Te [C2/m] | PBEsol (remark: doubtful: the k-mesh, or the interpolation on it, may be too coarse) | electronic density of states near the Fermi level (within about 0.2 eV): 0.399 states/eV per atom | Fermi velocity averaged over the Fermi surface: 8.428 10⁵ m/s
lutetium lanthanum telluride (LuLaTe6), 2D sheet, +2.4% biaxial strain in its plane | PBE (remark: doubtful) | electronic density of states near the Fermi level (within about 0.2 eV): 0.356 states/eV per atom
cobalt palladium gallium nitride (Co6PdGaN2) [P4/mmm] | PBE | electronic density of states near the Fermi level (within about 0.2 eV): 1.049 states/eV per atom | spin polarisation of the electronic states near the Fermi level: -58.90 % | maximum local spin moment: 1.422 Bohr magnetons
Sn5Ge [F222], -2% biaxial strain in the (001) plane | PBE | electronic density of states near the Fermi level (within about 0.2 eV): 0.431 states/eV per atom
orthorhombic NiGe, +1.5% shear strain between [100] and [010] | PBEsol | electronic density of states near the Fermi level (within about 0.2 eV): 0.330 states/eV per atom
DyBaSrSbO6 [F-43m] | PBE | electronic density of states near the Fermi level (within about 0.2 eV): 0.665 states/eV per atom | spin polarisation of the electronic states near the Fermi level: -100 % | maximum local spin moment: 4.813 Bohr magnetons
intermetallic AgCu3Ni2Sn2 [Amm2] | LDA | electronic density of states near the Fermi level (within about 0.2 eV): 0.429 states/eV per atom
chromium niobium telluride (CrNbTe4), 2D sheet | PBE | electronic density of states near the Fermi level (within about 0.2 eV): 0.445 states/eV per atom | spin polarisation of the electronic states near the Fermi level: -17.54 % | maximum local spin moment: 2.498 Bohr magnetons
ThZn2 [P6/mmm], +2.4% shear strain between [1-100] and [11-20] | WC | electronic density of states near the Fermi level (within about 0.2 eV): 1.099 states/eV per atom
bismuth arsenide (BiAs) [R3m], on the lattice of SbAs | r²SCAN | electronic density of states near the Fermi level (within about 0.2 eV): 0.046 states/eV per atom
zirconium titanium silicide (ZrTiSi2) [Pmn21] | rev-vdW-DF2 | electronic density of states near the Fermi level (within about 0.2 eV): 0.290 states/eV per atom
lanthanum germanide (La2Ge) [P63/mmc] | LAK | electronic density of states near the Fermi level (within about 0.2 eV): 1.275 states/eV per atom
intermetallic Al2Cu [C2/m], +1% biaxial strain in the (001) plane, other dimensions held | r²SCAN | electronic density of states near the Fermi level (within about 0.2 eV): 0.264 states/eV per atom | ΔE vs. the undeformed cell: 2.087 meV atom⁻¹ | mean in-plane stress (negative in compression): 2.376 GPa
manganese chromium phosphide (MnCrP2) [P-3m1], on the lattice of MnVP2 | PBE | electronic density of states near the Fermi level (within about 0.2 eV): 0.680 states/eV per atom | Fermi velocity averaged over the Fermi surface: 2.641 10⁵ m/s | spin polarisation of the electronic states near the Fermi level: -3.02 % | maximum local spin moment: 1.820 Bohr magnetons
BaZrFe4P4 [C2/m], +1.6% biaxial strain in the (100) plane | revTPSS | electronic density of states near the Fermi level (within about 0.2 eV): 0.597 states/eV per atom
CdNi3O4 [Pm-3m], +1% uniaxial strain along [111] | PBEsol (remark: doubtful) | electronic density of states near the Fermi level (within about 0.2 eV): 0.845 states/eV per atom | spin polarisation of the electronic states near the Fermi level: -13.80 % | maximum local spin moment: 0.439 Bohr magnetons | ΔE vs. the undeformed cell: 0.282 meV atom⁻¹
tin rhenium sulfide (SnReS4) [P2/m] | rev-vdW-DF2 | electronic density of states near the Fermi level (within about 0.2 eV): 0.626 states/eV per atom
cobalt bromide (CoBr2), 2D sheet, +2.4% uniaxial strain along a shortest lattice vector | PBEsol | electronic density of states near the Fermi level (within about 0.2 eV): 1.547 states/eV per atom | spin polarisation of the electronic states near the Fermi level: -90.55 % | maximum local spin moment: 2.365 Bohr magnetons | ΔE vs. the undeformed cell: 0.877 meV atom⁻¹ | uniaxial stress (tension positive): 0.590 N/m
vanadium selenide (VSe2), 2D sheet, +1% uniaxial strain along a shortest lattice vector | PBEsol (remark: not the ground state; doubtful) | electronic density of states near the Fermi level (within about 0.2 eV): 0.700 states/eV per atom | spin polarisation of the electronic states near the Fermi level: -11.46 % | maximum local spin moment: 0.305 Bohr magnetons
Zr3Se4Te2 [C2/m], at 1.5 GPa | PBE (remark: doubtful) | electronic density of states near the Fermi level (within about 0.2 eV): 0.151 states/eV per atom
cerium ruthenium silicide (CeRu2Si2) [I4/mmm] | PBEsol | electronic density of states near the Fermi level (within about 0.2 eV): 1.127 states/eV per atom | spin polarisation of the electronic states near the Fermi level: 21.53 % | maximum local spin moment: 0.227 Bohr magnetons
nickel silicide (NiSi) [Pmmn], +2.4% uniaxial strain along [010] | rev-vdW-DF2 (remark: doubtful: it relaxed to a cell whose proportions differ from the given one's by over 8%) | electronic density of states near the Fermi level (within about 0.2 eV): 0.297 states/eV per atom | Fermi velocity averaged over the Fermi surface: 5.623 10⁵ m/s | ΔE vs. the undeformed cell: 0.681 meV atom⁻¹ | σ_uniaxial (tensile > 0): 0.409 GPa
A7 Sb, -0.5% uniaxial strain along [11-20] | PBEsol (remark: doubtful) | electronic density of states near the Fermi level (within about 0.2 eV): 0.090 states/eV per atom
TiVSi4 [Amm2], +2.4% biaxial strain in the (001) plane | PBE | electronic density of states near the Fermi level (within about 0.2 eV): 0.523 states/eV per atom
TiGe2TaO6 [P4/mmm] | PBE | electronic density of states near the Fermi level (within about 0.2 eV): 0.309 states/eV per atom
barium gold antimonide (BaAu4Sb2) [R-3m] | revTPSS | electronic density of states near the Fermi level (within about 0.2 eV): 0.253 states/eV per atom
Sc2Nb2CN3 [R-3m], -3% biaxial strain in the (0001) plane | PBEsol | electronic density of states near the Fermi level (within about 0.2 eV): 0.387 states/eV per atom | ΔE vs. the undeformed cell: 32.99 meV atom⁻¹ | mean in-plane stress (negative in compression): -15.79 GPa
monoclinic BiBaO3 [C2/m], +1% biaxial strain in the (100) plane | PBE+D3(BJ) | electronic density of states near the Fermi level (within about 0.2 eV): 0.047 states/eV per atom | ΔE vs. the undeformed cell: 2.321 meV atom⁻¹ | mean in-plane stress (negative in compression): 2.135 GPa
Mo [Im-3m], at 10 GPa | PBE | electronic density of states near the Fermi level (within about 0.2 eV): 0.625 states/eV per atom | Fermi velocity averaged over the Fermi surface: 8.041 10⁵ m/s
intermetallic Mg3Li2Au [P-3m1], +1.5% biaxial strain in the (10-10) plane, other dimensions held | RPBE | electronic density of states near the Fermi level (within about 0.2 eV): 0.354 states/eV per atom | ΔE vs. the undeformed cell: 2.915 meV atom⁻¹ | mean in-plane stress (negative in compression): 1.485 GPa
VMgPBr [Pmm2] | PBEsol | electronic density of states near the Fermi level (within about 0.2 eV): 0.669 states/eV per atom | Fermi velocity averaged over the Fermi surface: 2.176 10⁵ m/s | spin polarisation of the electronic states near the Fermi level: 93.53 % | maximum local spin moment: 2.448 Bohr magnetons
Cd2SSe [P4/mmm] | PBEsol (remark: doubtful) | electronic density of states near the Fermi level (within about 0.2 eV): 0.122 states/eV per atom